Simulation summary

Q: What does r2SCAN give for Na$_3$TlI$_4$ (sodium thallium iodide) (Cmmm)?
A: The mean electronic dielectric constant ε$_∞$ is 3.653 and the directionally averaged long-wavelength refractive index is 1.911.